In<sub>2</sub>AgBa<sub>2</sub> in C2/m
functional: PBEsol
theoretical band gap: 0.0 eV

Ir3RhP8 in P1
functional: v2-sregTM
theoretical band gap: 0.6 eV

Pd3NiSe8 in C2/m
functional: PBEsol
theoretical band gap: 0.0 eV

KCs<sub>2</sub>I<sub>3</sub>(11-20) in P-3m1, 10.5 Å film
functional: LDA
theoretical band gap: 3.7 eV

SnLi<sub>6</sub>Si<sub>2</sub>F<sub>18</sub> in P3
functional: evGW0@PBEsol
theoretical band gap: 11.7 eV

LiI(1 1 0) in Fm-3m, 4.2 Å film
functional: evGW0@r2SCAN
remark: doubtful
theoretical band gap: 7.2 eV
measured: bulk LiI (Fm-3m): band gap 5.9 eV

ZrIn3 in I4/mmm, (100) surface, 4.2 Å film
functional: PBEsol
theoretical band gap: 0.0 eV

SbPS in P1
functional: GW (G0W0@r2SCAN)
theoretical band gap: 1.8 eV

BiInCuCo(0 1 0) in Pmc2<sub>1</sub>, 11.0 Å film
functional: HSE06
theoretical band gap: 0.0 eV

Pb<sub>3</sub>S<sub>2</sub>Se in Immm
functional: HSEsol+SOC
theoretical band gap: 0.2 eV

VGe<sub>2</sub> in P6<sub>2</sub>22
functional: SCAN
theoretical band gap: 0.0 eV

Ba2PN3 in P-1
functional: r2SCAN
theoretical band gap: 2.2 eV

Mn<sub>3</sub>Ti<sub>3</sub>Sc<sub>2</sub>P<sub>4</sub> in Pmm2
functional: PBEsol
theoretical band gap: 0.0 eV

AgS<sub>2</sub> in Pa-3
functional: HISS+SOC
theoretical band gap: 0.0 eV

Ga<sub>7</sub>Zr<sub>3</sub> in C2/m
functional: r2SCAN
theoretical band gap: 0.0 eV

AuBa<sub>2</sub>P in I4/mmm
functional: HSE06
theoretical band gap: 1.0 eV